First-principles data

With r2SCAN+U, we obtain for Na3Fe2O6 (C2) an electron mass 2° off the a-axis of 3.0 m_e.
Calculations on Y8NSe4S3 (R-3m) with DFT-r2SCAN yield a shear modulus of 55.9 GPa, an E-modulus of 139 GPa, a Poisson's ratio ν of 0.25, a density of 5.43 g/cc, a bulk modulus of 92.0 GPa and a Ranganathan–Ostoja-Starzewski anisotropy index of 0.82.